DFT results

* Na2VCl4 (Cmmm): r²SCAN+U (remark: the magnetic order is undecided) largest site-resolved magnetic moment 2.53 μ_B, μ_0M_s 0.21 T, energy change from FM to the most stable non-FM ordering 0.0 meV per magnetic atom
* Li2NiF5 (P-1): r²SCAN+U largest site-resolved magnetic moment 0.89 μ_B, μ_0M_s 0.00 T, energy change from FM to the most stable non-FM ordering -70 meV per magnetic atom
* VPO3 (P-31c): r²SCAN+U largest site-resolved magnetic moment 2.35 μ_B, μ_0M_s 0.61 T, energy change from FM to the most stable non-FM ordering 2 meV per magnetic atom
* MnAsO4 (C2/c): r²SCAN largest site-resolved magnetic moment 3.25 μ_B, μ_0M_s 0.66 T, energy change from FM to the most stable non-FM ordering 2 meV per magnetic atom
* Nb3Mn2FeB4 (Pmmn): r²SCAN largest site-resolved magnetic moment 3.78 μ_B, μ_0M_s 0.00 T, abs((N_↑ − N_↓)/(N_↑ + N_↓)) at E_F 0.0 %, energy change from FM to the most stable non-FM ordering -195 meV per magnetic atom
* MgZn2-type ThMn2: r²SCAN largest site-resolved magnetic moment 3.81 μ_B, μ_0M_s 0.03 T, abs((N_↑ − N_↓)/(N_↑ + N_↓)) at E_F 1 %, energy change from FM to the most stable non-FM ordering -136 meV per magnetic atom
* Tl3MnFeS4 (C2): r²SCAN largest site-resolved magnetic moment 3.62 μ_B, μ_0M_s 0.00 T, energy change from FM to the most stable non-FM ordering -505 meV per magnetic atom
* Ba2Fe5O8(BO3) (P3): HSE largest site-resolved magnetic moment 4.03 μ_B, μ_0M_s 0.23 T, energy change from FM to the most stable non-FM ordering -238 meV per magnetic atom
* K2Cr3As3 (Pm): r²SCAN largest site-resolved magnetic moment 2.98 μ_B, μ_0M_s 0.00 T, abs((N_↑ − N_↓)/(N_↑ + N_↓)) at E_F 3 %
* CuNiO(SO4) (C2/c): r²SCANh largest site-resolved magnetic moment 1.70 μ_B, μ_0M_s 0.00 T, energy change from FM to the most stable non-FM ordering -5 meV per magnetic atom
* Y3Mn3Ga2B (P-62m): r²SCAN largest site-resolved magnetic moment 3.78 μ_B, μ_0M_s 0.00 T, abs((N_↑ − N_↓)/(N_↑ + N_↓)) at E_F 0.0 %, energy change from FM to the most stable non-FM ordering -143 meV per magnetic atom
* Li2MnFeO4 (I-4m2): r²SCAN largest site-resolved magnetic moment 3.79 μ_B, μ_0M_s 0.00 T, abs((N_↑ − N_↓)/(N_↑ + N_↓)) at E_F 0.0 %, energy change from FM to the most stable non-FM ordering -107 meV per magnetic atom